[GGA-PBEsol] tetragonal V3B2 (P4/mbm), (101) facet, 9.2 Å thick film: work function Φ = 3.95 eV
[MS-B86bl] monoclinic CdMgTe2 (C2/m), (010) facet, 10.5 Å thick film: work function Φ = 4.66 eV
[GGA-PBEsol] hexagonal AlNiPdHf (P-6m2), (11-20) facet, 8.3 Å thick film: work function Φ = 4.46 eV
[GGA-PBEsol] tetragonal NiIr4Ru4 (I4/mmm), (001) facet, 3.8 Å thick film: work function Φ = 5.36 eV
[GGA-PBEsol] AuLa, film, in (001) orientation,, about 9 Å thick, with silicon in place of the outermost gold: work function Φ = 2.87 eV
[HSE] tetragonal Fe4MnHf5 (P4/mmm), (110) facet, 6.6 Å thick film: work function Φ = 4.46 eV
[r²SCAN+SOC] Y3PtPd2Sn3 (P-62m), (10-10) surface, 6.4 Å film: work function Φ = 3.22 eV
[GGA-PBEsol] rhombohedral tin carbide (R-3m), (11-20) facet, 7.1 Å thick film: work function Φ = 4.08 eV
[GGA-PBEsol] ZnBa, film, in (110) orientation,, roughly 11 angstroms thick: work function Φ = 2.54 eV
[BEEF-vdW] trigonal HgSbAs (P3m1), (11-20) facet, 15.8 Å thick film: work function Φ = 4.38 eV
[BEEF-vdW] cubic InAg2Zr (Fm-3m), (110) facet, 4.7 Å thick film: work function Φ = 4.21 eV
[r²SCAN] ScAu4 (I4/m), (001) surface, 6.0 Å film: work function Φ = 4.26 eV